Co-decorated Σ5 (310)[001] symmetric tilt GB in face-centred cubic Cu, solute concentration per unit boundary area: 1.24 nm⁻²
functional: DFT-PBEsol
remark: the same calculation in r2SCAN missed its lab check; the functionals disagree on the sign
segregation energy from its most stable site in bulk Cu (negative if bound) (most stable site): 0.17 eV